- CdHgZn2S4 in I-4, neutral Hg vacancy (V_Hg), pure-element reservoirs, 32-atom supercell: r²SCAN E_f 3.03 eV